Formula	Space group	Theory	Shortest Pt–neighbor distance in the first coordination shell [Å]	Longest Pt–neighbour distance in the first coordination sphere [Å]
Pt3Se4Te2	Cm	r2SCAN+D3(BJ)	2.507	2.647
Cu2O4PdPt	P2/m	DFT (r2SCAN)	1.922	1.922